DFT results

## PdPtF6 (R-3)
PBE results
elastic stiffness coefficient c33: 67.23 GPa
elastic stiffness coefficient c44: 4.54 GPa

## Li2 Mg1 O8 P2 Pb1 (#147)
PBE results
elastic stiffness coefficient c33: 144.5 GPa
elastic stiffness coefficient c44: 51.07 GPa
Hill-averaged Poisson ratio: 0.267
isotropic aggregate VP: 5.811 km/s
shear sound speed (polycrystalline): 3.277 km/s
Debye temperature from elastic constants: 486.2 K

## wurtzite gallium phosphide (#186)
AM05 results
elastic stiffness coefficient c33: 186.3 GPa
elastic stiffness coefficient c44: 43.45 GPa
Hill-averaged Poisson ratio: 0.236
Vickers hardness (empirical model): 8.028 GPa
isotropic aggregate VP: 6.083 km/s
shear sound speed (polycrystalline): 3.576 km/s
measured: GaP (F-43m): Poisson's ratio 0.31 (single crystal), Knoop hardness 9.45 GPa (25 g load, varies by ±1550 MPa with indenter orientation), longitudinal speed of sound 6.32 km/s (298 K), transverse speed of sound 3.75 km/s

## tungsten disulfide (WS2) (#194), lattice fixed to that of WSe2
rev-vdW-DF2 results
elastic stiffness coefficient c33: 8.99 GPa
elastic stiffness coefficient c44: 8.60 GPa
Hill-averaged Poisson ratio: 0.140